Computed values

Calculations on In₂Al₂As₂SbP (Pm) with r2SCAN+D3(BJ) (remark: doubtful: it includes the strain energy of another functional's geometry) yield an energy of mixing from InAlAsSb and InAlAsP in the Pmn21 structure of 19.07 meV/atom.